First-principles data

## N2 adsorbate on the clean (0001) surface of cobalt, molecularly adsorbed at 1.19 per nm²
r2SCAN+rVV10 results
shortest N-Co bond length between adsorbate and surface: 1.84 Å
largest Δd(N-N) on adsorption: 0.018 Å